{"formula": "cubic NbBe", "sg": "Pm-3m", "xc": "r2SCAN+rVV10", "formation energy [eV/atom]": 0.07}